RhSbSe₄ (C2/m, No. 12), 2D sheet, 1-layer by HSE06+D3 -> calculated energy band gap 1.33 eV
Al2B5N7 (Cm), neutral Al vacancy, 70-atom cell, from the pure elements by r2SCAN+rVV10 -> ΔE_f 8.03 eV
SnAsTe3 (P-1) by r²SCAN -> density of electronic states g(E) within roughly 0.4 eV on either side of the Fermi level 0.355 states/eV per atom
In₃PAs₂ (Imm2, No. 44), (100) surface plane, 8.5 Å thin film by r²SCAN -> E_vac − E_VBM 5.25 eV
NiTeO₄ (Imma, No. 74) by r2SCAN+rVV10 (remark: not the ground state) -> calculated max. energy gap near E_F 1.146 eV, calculated HOMO-LUMO energy gap ΔE_HL 1.146 eV
Mg₃Pt₃Al₂ (P6₃/mcm, No. 193), Sn substitutional on Al, 1 out of 8 by r²SCAN -> density of electronic states g(E) within roughly 0.4 eV on either side of the Fermi level 0.316 states/eV per atom
Ru₂NiAl₃ (P4/mmm, No. 123), (101) surface plane, 8.4 Å thin film by HSE06 (remark: doubtful: it includes the strain energy of another functional's geometry) -> surface formation energy 2.71 J/m^2
La₂Pd₆B (P3̄m1, No. 164), neutral Pd-on-La antisite, 27-atom cell, chemical potentials of the pure elements by GGA-PBEsol -> ΔE_f 2.80 eV
BaLa₂Mn₂O₇ (I4/mmm, No. 139), neutral Ba-on-La antisite, 24-atom cell, chemical potentials of the pure elements by r2SCAN+rVV10 -> ΔE_f 2.15 eV
KScS₂ (R3̄m, No. 166) by LDA -> calculated energy band gap 1.59 eV
Na₂CdSiSe₃S (Cm, No. 8) by AM05 -> orientationally averaged effective hole mass (harmonic average) 0.821 m0, ΔE_mix vs. I4̄2m Na₂CdSiSe₄ and I4̄2m Na₂CdSiS₄ 1.910 meV/atom
CaRh₂Ge₂ (I4/mmm, No. 139), (100) surface plane, 6.2 Å thin film by GGA-PBEsol -> surface formation energy 1.61 J/m^2
CsRb₃Cd₄O₂Se₄ (P1, No. 1) by SevenNet-0 (machine-learned potential) -> transverse sound velocity v_t of the polycrystalline aggregate 1.430 km/s, θ_D from the mean sound velocity 153.5 K
SrInBi₂ (P4/mmm, No. 123), neutral Bi vacancy defect, 32-atom cell, chemical potentials of the pure elements by WC (remark: doubtful: it includes the strain energy of another functional's geometry) -> ΔE_f 1.02 eV
Zr₂GaN (R3m, No. 160) by GGA-PBEsol -> elastic tensor component C13 97.98 GPa, elastic tensor component C33 261.3 GPa, elastic tensor component C44 98.77 GPa, ν_VRH 0.245, longitudinal wave velocity of the polycrystalline aggregate 6.327 km/s, transverse sound velocity v_t of the polycrystalline aggregate 3.678 km/s
RbK₅As₂ (P3m1, No. 156), (112̄0) surface plane, 11.5 Å thin film by r²SCAN -> calculated E_g (direct) 0.270 eV